Y12Pd6In (space group Im-3) / DFT (r2SCAN) / ω$_{p}$: 1.32 eV / root-mean-square Fermi velocity: 1.46 ×10⁵ m/s / λ × ρ$_{0}$: 43.1 ×10⁻¹⁶ Ω m²
intermetallic Sr$_{2}$MgRh$_{2}$ (space group P4/mbm, no. 127) / DFT (r2SCAN) / ω$_{p}$: 2.15 eV / root-mean-square Fermi velocity: 3.86 ×10⁵ m/s / λ × ρ$_{0}$: 46.5 ×10⁻¹⁶ Ω m² / smallest intraband plasma frequency: 1.73 eV / ω$_{p}$,max: 2.33 eV / product of resistivity and electron mean free path along the most favourable axis: 41.0 ×10⁻¹⁶ Ω m²
intermetallic In$_{6}$SnBi$_{2}$ (space group Amm2, no. 38) / r2SCAN+rVV10 / ω$_{p}$: 4.79 eV / root-mean-square Fermi velocity: 7.86 ×10⁵ m/s / λ × ρ$_{0}$: 18.1 ×10⁻¹⁶ Ω m² / smallest intraband plasma frequency: 4.59 eV / ω$_{p}$,max: 4.90 eV / product of resistivity and electron mean free path along the most favourable axis: 16.9 ×10⁻¹⁶ Ω m²
intermetallic Hf$_{3}$Fe$_{2}$Pd (space group P4/mmm, no. 123) / DFT (r2SCAN) / ω$_{p}$: 4.58 eV / root-mean-square Fermi velocity: 5.21 ×10⁵ m/s / λ × ρ$_{0}$: 12.6 ×10⁻¹⁶ Ω m² / smallest intraband plasma frequency: 4.37 eV / ω$_{p}$,max: 4.68 eV / product of resistivity and electron mean free path along the most favourable axis: 11.8 ×10⁻¹⁶ Ω m²
intermetallic Sc$_{2}$Zn$_{2}$Ga (space group Cmmm, no. 65) / DFT (r2SCAN) / ω$_{p}$: 4.50 eV / root-mean-square Fermi velocity: 4.43 ×10⁵ m/s / λ × ρ$_{0}$: 11.4 ×10⁻¹⁶ Ω m² / smallest intraband plasma frequency: 3.94 eV / ω$_{p}$,max: 5.05 eV / product of resistivity and electron mean free path along the most favourable axis: 9.22 ×10⁻¹⁶ Ω m²
Ni8BP2 (space group C2/m) / DFT (r2SCAN) / ω$_{p}$: 3.86 eV / root-mean-square Fermi velocity: 3.68 ×10⁵ m/s / λ × ρ$_{0}$: 13.1 ×10⁻¹⁶ Ω m² / smallest intraband plasma frequency: 3.05 eV / ω$_{p}$,max: 4.72 eV / product of resistivity and electron mean free path along the most favourable axis: 9.82 ×10⁻¹⁶ Ω m²
intermetallic Sc$_{4}$PdPt$_{2}$Ag (space group R$\bar{3}$m, no. 166) / DFT (r2SCAN) / ω$_{p}$: 4.98 eV / root-mean-square Fermi velocity: 5.47 ×10⁵ m/s / λ × ρ$_{0}$: 11.5 ×10⁻¹⁶ Ω m² / smallest intraband plasma frequency: 4.80 eV / ω$_{p}$,max: 5.07 eV / product of resistivity and electron mean free path along the most favourable axis: 11.1 ×10⁻¹⁶ Ω m²
intermetallic Cr$_{2}$Co$_{5}$Ir (space group Amm2, no. 38) / DFT (r2SCAN) / ω$_{p}$: 3.55 eV / root-mean-square Fermi velocity: 3.20 ×10⁵ m/s / λ × ρ$_{0}$: 14.1 ×10⁻¹⁶ Ω m² / smallest intraband plasma frequency: 3.32 eV / ω$_{p}$,max: 3.88 eV / product of resistivity and electron mean free path along the most favourable axis: 12.4 ×10⁻¹⁶ Ω m²
Sc$_{6}$P$_{5}$Cl (space group C2/m, no. 12) / DFT (r2SCAN) / ω$_{p}$: 3.72 eV / root-mean-square Fermi velocity: 5.76 ×10⁵ m/s / λ × ρ$_{0}$: 21.0 ×10⁻¹⁶ Ω m² / smallest intraband plasma frequency: 3.50 eV / ω$_{p}$,max: 3.88 eV / product of resistivity and electron mean free path along the most favourable axis: 19.1 ×10⁻¹⁶ Ω m²
intermetallic Ca$_{2}$AuSn (space group Amm2, no. 38) / DFT (r2SCAN) / ω$_{p}$: 3.30 eV / root-mean-square Fermi velocity: 5.74 ×10⁵ m/s / λ × ρ$_{0}$: 29.3 ×10⁻¹⁶ Ω m² / smallest intraband plasma frequency: 2.04 eV / ω$_{p}$,max: 4.91 eV / product of resistivity and electron mean free path along the most favourable axis: 16.3 ×10⁻¹⁶ Ω m²
intermetallic ScMgRh$_{4}$ (space group F$\bar{4}$3m, no. 216) / DFT (r2SCAN) / ω$_{p}$: 4.68 eV / root-mean-square Fermi velocity: 4.74 ×10⁵ m/s / λ × ρ$_{0}$: 11.2 ×10⁻¹⁶ Ω m²
Fe6AlSi (space group P4/mmm) / DFT (r2SCAN) / ω$_{p}$: 3.86 eV / root-mean-square Fermi velocity: 3.87 ×10⁵ m/s / λ × ρ$_{0}$: 14.4 ×10⁻¹⁶ Ω m² / smallest intraband plasma frequency: 3.84 eV / ω$_{p}$,max: 3.88 eV / product of resistivity and electron mean free path along the most favourable axis: 14.1 ×10⁻¹⁶ Ω m²